First-principles data

Q: What does r²SCAN+U give for LuVO3 in Pnma?
A: The bulk modulus K is 204 GPa.

Task: estimate the r²SCAN result for Mg2CdZnSe4 in I-42m.
Answer: bulk modulus K 53 GPa

Task: estimate the r²SCAN+D4 result for TaSe3 in P21/m.
Answer: bulk modulus K 44 GPa

Q: What does r²SCAN give for Ba16Hf7GeO32 in P4/mmm?
A: The bulk modulus K is 117 GPa.

Q: What does r²SCAN give for MgTa2Ru3 in P4/mmm?
A: The bulk modulus K is 192 GPa.

Q: What does r²SCAN+rVV10 give for Zn3BeTe4 in I-42m?
A: The bulk modulus K is 54 GPa.

Q: What does r²SCAN+U give for LaY7Cr8Te8O48 in P-1?
A: The bulk modulus K is 159 GPa.

Task: estimate the r²SCAN result for δ′-Ti2N.
Answer: bulk modulus K 193 GPa

Q: What does r²SCAN give for Sc4PS2 in Cmcm?
A: The bulk modulus K is 101 GPa.

Q: What does r²SCAN+rVV10 give for AgCd2GaTe4 in I-4?
A: The bulk modulus K is 46 GPa.

Q: What does r²SCAN give for SrHf2N3 in P-3m1?
A: The bulk modulus K is 196 GPa.

Task: estimate the r²SCAN result for K2Ag2Zn15 in R-3m.
Answer: bulk modulus K 64 GPa